Computed values

AgZnPS4 (I-4), (100) surface, 8.5 Å film by GGA-PBEsol => electron affinity 3.73 eV
SrCaSi (strontium calcium silicide) (P31m, no. 157), neutral Ca on the Sr site, 27-atom supercell by B1WC (remark: doubtful) => computed widest gap near the Fermi level 0.358 eV, computed gap between filled and empty levels 0.358 eV
Hg2Zn4STe5 (Cm), neutral Zn vacancy (site 4 of 4), 36-atom cell, from the pure elements by HSE (remark: doubtful: it includes the strain energy of another functional's geometry) => formation energy 3.42 eV
Ag-Al compound Ag2Al7 (P-31m, no. 162), (11-20) slab, d_slab = 10.2 Å by optB88-vdW => density of states within about 0.2 eV of the Fermi level 0.329 states/eV per atom
LaCr2P2 (lanthanum chromium phosphide) (I4/mmm, no. 139), (101) slab, d_slab = 7.1 Å by HSE03 => density of states within about 0.2 eV of the Fermi level 0.327 states/eV per atom, spin polarisation near the Fermi level -5.23 %, largest spin moment on one atom 3.360 μB
Hf-Au-Ga compound HfAu4Ga, slab model of the (100) surface, film thickness ca. 7 Å, Miller indices {110} in the underlying tetragonal lattice, Pd substitution at the outermost Au positions by r²SCAN => work function 4.35 eV
Y2Sb (yttrium antimonide) (P4/nmm, no. 129) by GGA-PBEsol => volume 27.2 Å³/atom
Ru-Rh-Ni compound RuRhNi2 (I-4m2, no. 119), (100) slab, d_slab = 3.6 Å by r²SCAN => density of states within about 0.2 eV of the Fermi level 1.657 states/eV per atom
2H-NbS2 (P63/mmc, no. 194), Sb atom occupying a Nb lattice site, on 1 of 8 sublattice sites by r2SCAN+D3(BJ) => density of states within about 0.4 eV of the Fermi level 0.536 states/eV per atom
HfTi2SiC4 (P3m1, no. 156), (11-20) slab, d_slab = 8.4 Å by GGA-PBEsol => surface energy 1.93 J/m2
MnSn2O2Cl2 (C2/m, no. 12), two-dimensional structure, number of layers: 2 by rVV10 (remark: not the ground state) => electron affinity 3.88 eV
Ta2Nb4As3P3 (C2, no. 5), Ge atom occupying a P lattice site (next to 3 Nb and 3 Ta), on 1 of 9 sublattice sites by HSE (remark: doubtful: it includes the strain energy of another functional's geometry) => substitution energy 1.80 eV
Ag-Zn-Sn compound Ag12Zn3Sn (P4/mmm, no. 123), neutral Ar at an interstitial site, 32-atom simulation cell, with respect to the elemental phases by SG4 (remark: doubtful: it includes the strain energy of another functional's geometry) => formation energy 5.27 eV
Mg-Y-Zn-Al compound MgY4Zn2Al (R-3m, no. 166), (10-10) slab, d_slab = 7.3 Å by HSEsol (remark: doubtful: it includes the strain energy of another functional's geometry) => surface energy 1.31 J/m2
Sc3C2 (scandium carbide) (R-3c, no. 167), Lu atom occupying a Sc lattice site, on 1 of 18 sublattice sites by SevenNet-l3i5 (machine-learned potential) => substitution energy 0.26 eV
Mo2C (P-31m), Mn substituting for Mo, 1 in 18 by HSE => density of states within about 0.4 eV of the Fermi level 0.431 states/eV per atom, spin polarisation near the Fermi level 1.66 %, net spin moment of the cell 4.2 μB, largest spin moment on one atom 3.774 μB
HfAlC2 (P4/mmm), neutral C vacancy (next to 4 Al and 2 Hf), 32-atom cell, from the pure elements by PET-OMAD-S (machine-learned potential) => formation energy -2.76 eV
AgHg2TlS4 (silver mercury thallium sulfide) (I-42m, no. 121), Sb atom occupying a Hg lattice site, on 1 of 8 sublattice sites by GGA-PBEsol => computed gap between filled and empty levels 0.000 eV
Y-Sc-Ag-In compound YScAgIn (F-43m, no. 216), neutral Ag on the In site, 32-atom supercell by r²SCAN => density of states within about 0.4 eV of the Fermi level 0.757 states/eV per atom
Sr-Mg-Sc-Au compound SrMg2ScAu4 (R-3m, no. 166), neutral vacancy on the Mg sublattice, 32-atom simulation cell, with respect to the elemental phases by mBEEF (remark: doubtful: it includes the strain energy of another functional's geometry) => formation energy 1.76 eV
Sr-Au-Ga compound SrAu2Ga2 (Cmme, no. 67) by HSE => density of states within about 0.4 eV of the Fermi level 0.373 states/eV per atom
Zn2SiO4-V (Imma, no. 74), Au atom occupying a Si lattice site, on 1 of 4 sublattice sites by HSE (remark: doubtful: it includes the strain energy of another functional's geometry) => substitution energy 12.12 eV
Cs4FeO3 (cesium iron oxide) (P-1, no. 2), Ga atom occupying a Fe lattice site, on 1 of 4 sublattice sites by GGA-PBEsol => net spin moment of the cell 13 μB, largest spin moment on one atom 3.023 μB
CuSn2GaO4 (copper tin gallium oxide) (C2/m, no. 12), (100) slab, d_slab = 5.6 Å by r²SCAN => ionization potential 4.58 eV